{"formula": "a-SiO2 (4.1 OH/nm²)", "case": "reaction [C5H12O2Si]H* + RuO4 → [C5H12O2Si]ORuO2(OH)* at a full inhibitor layer of trimethoxy(propyl)silane (bound by Si(nPr)(OMe)3 + H* → SiC5H13O2* + CH4O; 2.8 per nm²), 1.45 nm² surface unit cell", "xc": "rev-vdW-DF2//r²SCAN+rVV10", "remark": "not checked against measurements; an unconfirmed saddle; one patch of a glass that a learned potential made; the slab has a lower form", "transition-state energy (relative to the separated reactants) [eV]": 0.55, "activation barrier (from the adsorbed state) [eV]": 0.85}